{"compound": "Ga2O3 in the amorphous phase", "system": "O atom (bonded to 3 Ga; 1.68 Å from the defect) at an O vacancy (charge +2; the missing O was bonded to 3 Ga; nearest metals Ga at 2.0 Å, Ga at 2.1 Å, Ga at 2.7 Å, Ga at 3.0 Å and Ga at 3.0 Å)", "method": "LAK on r2SCAN geometries", "remark": "such values missed their lab check; a learned potential made the glass; the sign means little, as η is near 1", "quadrupole coupling C_Q of ¹⁷O [MHz]": -4.60}
{"compound": "thermal ALD of Mo on Mo(321) from MoOCl4, then B2H6", "system": "doses: 10 Pa for 2 s then 100 Pa for 10 s, with 5 s purges", "method": "a mean-field microkinetic model on RPBE//rev-vdW-DF2 (worse than guessing on published processes)", "remark": "this model missed its lab check; every site acts as a step edge in the model; saturation is unsure, as dense layers rebuild the surface; etching; that may be false, as this functional puts deposition too far uphill; etching may be this functional's error", "net Mo growth per cycle (200 °C) [atoms/nm²]": -0.94, "net Mo growth per cycle (300 °C) [atoms/nm²]": -0.83}
{"compound": "Cl on O's site in amorphous InGaZnO4 (cooled at 270 K/ps)", "system": "mean over sites, Fermi level at the conduction band minimum, against ½Cl2 and ½O2", "method": "HISS", "remark": "a learned potential made the glass; not checked against measurements; some of its traps are shallow in r2SCAN, and may ionise in a larger cell", "formation energy (charge -1) [eV]": 2.73}
{"compound": "hexagonal Nb3Te4", "space_group": "P6_3/m", "system": "relaxed using the r2SCAN functional", "method": "HSE06 + Boltzmann transport with a constant mean free path", "remark": "the same calculation in r2SCAN missed its lab check; without dispersion, so weakly bound layers or chains may lie too far apart; a component's sign depends on the scattering that is assumed; so anisotropic that a polycrystal's value can lie far from the mean; numerically unsure, as it hardly conducts in one direction", "ordinary weak-field Hall coefficient at 295 K (negative if electron-like) (field along a) [×10⁻¹⁰ m³/C]": 9.74, "ordinary weak-field Hall coefficient at 295 K (negative if electron-like) (field along c) [×10⁻¹⁰ m³/C]": -233, "ordinary weak-field Hall coefficient at 295 K (negative if electron-like) (averaged over directions) [×10⁻¹⁰ m³/C]": -71.2}
{"compound": "O interstitial in 1:1:4 (In:Ga:Zn) amorphous In-Ga-Zn oxide", "system": "E_F = E_CBM, μ = ½E(O2)", "method": "HISS", "remark": "a learned potential made the glass; not checked against measurements, and a related check on crystals missed", "standard deviation over sites of the formation energy (charge 0) [eV]": 0.27, "standard deviation over sites of the formation energy (charge -2) [eV]": 0.43}
{"compound": "aqueous conversion of [Pb(C2H2N3)(H2O)3]⁺ (distorted seesaw, singlet, ligand bound by 1 ring N) to [Pb(C2H2N3)(H2O)4]⁺ (square pyramidal, singlet, ligand bound by 1 ring N)", "system": "balanced by liquid water; ligand, in any protonation state: 1,2,4-triazole", "method": "r2SCAN-D4/SMD//B3LYP-D4 with no outer waters", "remark": "not checked against measurements", "standard Gibbs energy change at 25 °C [kJ/mol]": 2.5}
{"compound": "Cl-doped bcc W Σ75 (3 -4 0)/(2 -11 10) 52.2° asymmetric GB", "system": "lowest-energy decoration found, 2.66 solute atoms per nm²", "method": "RPBE", "remark": "not checked against measurements; the solute changed the boundary's structure", "segregation energy from its most stable site in bulk W (negative if bound) (mean per solute atom) [eV]": -3.50}
{"compound": "B at the coincidence interface of Mo(110) with Ta-terminated WC-type TaN(0001)", "system": "most stable site, one solute atom per 1.05 nm², matched at 15:14 surface cells, rotated by 0.4°, TaN strained by 1.4% and -0.7%", "method": "DFT (r2SCAN)", "remark": "an idealized interface, with no sites tried inside the TaN", "shortest B-Mo distance from the solute [Å]": 2.08, "shortest B-Ta distance from the solute [Å]": 2.15, "Bader charge of the B solute [e]": -1.56, "Voronoi volume of the B solute [Å³]": 10.1}
{"compound": "Ru(0001) with 1.0 F per nm² on its terrace", "system": "etch step *RuO2F + *F → RuO2F2(g) (the Ru is an adatom, and takes F from the terrace), 1.01 nm² cell", "method": "r2SCAN+rVV10", "remark": "not checked against measurements; a higher saddle may lie on the way; a structure isn't fully relaxed", "reverse barrier (from the adsorbed products) [eV]": 0.14}
{"compound": "the reactant complex of the gas-phase reaction Al(CH3CH(CH3)O)(CH3)2 + SiH(OSiH3)3 → AlH(CH3CH(CH3)O)(CH3) + Si(CH3)(OSiH3)3", "system": "singlet; second reactant: a molecular model of a hydride; surface modeled: silica", "method": "ωB97X-D3(BJ)", "entropy at 298 K and 1 bar relative to the separated reactants [J/(mol K)]": -229.8, "Al-O distance (additional bond between the two reactants) [Å]": 1.89, "Al-O Mayer bond order (additional bond between the two reactants)": 0.56, "O-Si distance (additional bond between the two reactants) [Å]": 1.91, "O-Si Mayer bond order (additional bond between the two reactants)": 0.58, "total Hirshfeld charge on the first reactant's atoms [e]": 0.05}
{"compound": "amorphous In-Ga-Zn oxide (In:Ga:Zn = 3:1:1)", "system": "O atom (bonded to 1 In and 3 Zn; 2.49 Å from the defect) at interstitial H (charge -1; as H on metal; nearest metals Zn at 1.7 Å, In at 1.9 Å, Zn at 2.3 Å, In at 2.7 Å and In at 3.3 Å)", "method": "LAK on r2SCAN geometries", "remark": "such values missed their lab check; a learned potential made the glass; usually not the lowest form at this charge; includes a lasting rearrangement of the glass", "quadrupole coupling C_Q of ¹⁷O [MHz]": -1.60}
{"compound": "cubic CoSi2", "space_group": "Fm-3m", "system": "vacancy-assisted Li migration, replacing silicon, with a silicon-site vacancy as its partner", "method": "PBEsol on r2SCAN geometries", "remark": "not checked against measurements", "solute-vacancy binding energy (positive if they attract) [eV]": 0.12}
{"compound": "α-cristobalite SiO2(101) with single silanols (one OH per surface Si) at 4.9 per nm²", "system": "reaction O-H* + SiH(NMe2)3 → O-Si(NMe2)3* + H2 (first ligand exchange), cell cross-section 1.63 nm² parallel to the surface", "method": "rev-vdW-DF2//r2SCAN+rVV10", "remark": "r2SCAN+rVV10 missed its lab check on barriers", "activation barrier (from the adsorbed state) [eV]": 1.74, "transition-state energy (relative to the separated reactants) [eV]": 0.85, "reverse barrier (from the adsorbed products) [eV]": 2.67, "overall barrier (largest rise from any state to a later one, desorption included) [eV]": 1.74}
{"compound": "surface reaction Zn(C2H5)F_ads → ZnF_ads + C2H5_ads over Rh(111)", "method": "harmonic transition-state theory on rev-vdW-DF2", "remark": "this method missed its lab check on barriers; the saddle is mainly another motion than the bond's breaking", "log10 of the forward rate constant in s⁻¹ (200 °C)": 9.9, "log10 of the forward rate constant in s⁻¹ (300 °C)": 10.3, "log10 of the forward rate constant in s⁻¹ (400 °C)": 10.6, "log10 of the backward rate constant in s⁻¹ (300 °C, per site at unit coverages)": 4.8, "log10 of the reaction probability per collision from the gas (300 °C)": 0.0}
{"compound": "GaS monolayer, free-standing, with one top-side S point vacancy and one Sn atom", "method": "r2SCAN+rVV10", "remark": "not checked against measurements; from below, a trap on the path costs more to leave; assumes that the spin changes freely", "barrier to pass through the sheet from where it lands (from above) [eV]": 2.91, "barrier to pass through the sheet from where it lands (from below) [eV]": 1.46}
{"compound": "dissociative ionization of gas-phase HNC by electron impact to give NH⁺ + C + 2e⁻", "system": "parent molecule: hydrogen isocyanide", "method": "r2SCAN-D4//ωB97X-D3(BJ)", "remark": "a ground state's spin is unsure", "thermochemical threshold energy at 0 K [eV]": 22.47}
{"compound": "gaseous RuOBr2⁺", "system": "doublet, cation of: dibromooxoruthenium", "method": "ωB97X-D3(BJ)", "Hirshfeld charge on the Ru atom [e]": 0.70, "Hirshfeld charge on the O atom [e]": -0.05, "Hirshfeld charge on each Br atom [e]": 0.17, "Hirshfeld spin population on the Ru atom": 0.56, "Hirshfeld spin population on the O atom": -0.12, "Hirshfeld spin population on each Br atom": 0.28}
{"compound": "MoSi2", "system": "step along [3-31] on the (110) surface, C11b structure, unreconstructed, one layer high, from the vicinal (5 4 -3) surface with terraces 10.2 Å wide, mean over the Si atoms with 6 neighbours within 3.13 Å", "method": "DFT (PBEsol)", "outward displacement from the bulk site (normal to the vicinal surface) [Å]": -0.09, "mean change in its bond lengths from the bulk [%]": -1.1}
{"compound": "tetragonal P42/nmc HfO2", "system": "on a (101) polar-phase template at -1% epitaxial strain, each phase in its own minimum-energy orientation", "method": "DFT (r2SCAN)", "remark": "not checked against measurements", "mean optical permittivity": 4.74}
{"compound": "one Mo atom on free-standing monolayer 1H-NbS2 with one S vacancy in the upper face", "method": "rev-vdW-DF2", "remark": "the same calculation in r2SCAN+rVV10 missed its lab check", "binding energy (at its deepest site, against the free atom, positive if bound) [eV]": 5.40, "energy relative to the free atom (at the transition state for passing through) [eV]": -3.54, "energy relative to bulk Mo (at its deepest site) [eV]": 1.36, "energy relative to bulk Mo (at the transition state for passing through) [eV]": 3.22, "energy relative to an adatom on the pristine sheet (at its deepest site) [eV]": 0.10, "energy relative to an adatom on the pristine sheet (at the transition state for passing through) [eV]": 1.97}
{"compound": "amorphous Si3N4, surface groups: 4.3 NH2/nm² + 4.3 NH/nm²", "system": "reaction [C2H3O2]* + TiCl4 → Cl* + [C2H3O2]TiCl3 at a full inhibitor layer of acetic acid (bound by AcOH + NH2* → C2H3O2* + NH3; 4.3 per nm²), 1.16 nm² supercell, gas pressure 10 Pa", "method": "transition-state theory on optB88-vdW//r2SCAN+rVV10", "remark": "not checked against measurements; its edge-sharing tetrahedra may be unusually reactive; one patch of a glass that a learned potential made; the slab has a lower form; with estimated vibrations", "log10 of the rate constant of the reaction from the adsorbed state in s⁻¹ (250 °C)": -2.1}
{"compound": "the gas-phase dissociative electron attachment e⁻ + GeHBr2 → GeHBr⁻ + Br", "method": "r2SCAN-D4//ωB97X-D3(BJ)", "remark": "not checked against measurements", "thermochemical threshold energy at 0 K [eV]": 0.75}
{"compound": "a-Al2O3 (7.2 OH/nm²)", "system": "reaction O-[C6H15Si]* + MoO2Cl2 → O-MoOCl2(O[C6H15Si])* at a full inhibitor layer of butyl(dimethylamino)dimethylsilane (bound by SiMe2(nBu)(NMe2) + H* → SiC6H15* + C2H7N; 2.7 per nm²), cell footprint 1.11 nm²", "method": "ωB97M-V//r2SCAN+rVV10", "remark": "not checked against measurements; a higher saddle may lie on the way; an unconfirmed saddle; one patch of a glass that a learned potential made; the slab has a lower form", "transition-state energy (relative to the separated reactants) [eV]": 0.70, "activation barrier (from the adsorbed state) [eV]": 1.20}
{"compound": "bare copper(111)", "system": "reaction PhSH → SH* + C6H5* (PhSH = benzenethiol), cell footprint 0.88 nm²", "method": "RPBE//r2SCAN+rVV10", "remark": "r2SCAN+rVV10 missed its lab check on barriers", "activation barrier (from the adsorbed state) [eV]": 1.40, "transition-state energy (relative to the separated reactants) [eV]": 1.88}